Simulation summary

HfTa₂CrC₄ (space group C2/m, no. 12) was studied in DFT (r2SCAN), where its N(E) within ~0.2 eV of EF equals 0.171 states/eV per atom, its spin polarization around the Fermi energy equals -44.96 % and its maximum local spin moment equals 2.405 Bohr magnetons. Within PBEsol+SOC, MoCoSi (space group F-43m) is found to have a N(E) within ~0.2 eV of EF of 1.408 states/eV per atom, a maximum local spin moment of 0.322 Bohr magnetons and a largest magnitude of the atomic orbital moment μL of 0.012 Bohr magnetons. Cd₂LaRh (space group Cmcm, no. 63) (+3% uniaxial strain along [010]) was studied in DFT (LDA), where its N(E) within ~0.2 eV of EF equals 0.580 states/eV per atom. Ti5Al2C3 (space group R-3m) (+2% biaxial strain in the (11-20) plane, other dimensions held) was studied in hybrid DFT (HSE06), where its N(E) within ~0.2 eV of EF equals 0.237 states/eV per atom.